| Crystal | Case | Functional | Remark | ⁷¹Ga quadrupolar coupling constant C_Q [MHz] |
|---|---|---|---|---|
| a-InGaZnO4 | Ga atom (bonded to 4 O; 2.91 Å from the defect) at interstitial H (charge -1; as H on metal; nearest metals Zn at 1.7 Å, In at 1.8 Å, Zn at 2.8 Å, In at 2.8 Å and Ga at 2.9 Å) | HSE06 on r²SCAN geometries | such values missed their lab check; a learned potential made the glass; usually not the lowest form at this charge | 13.0 |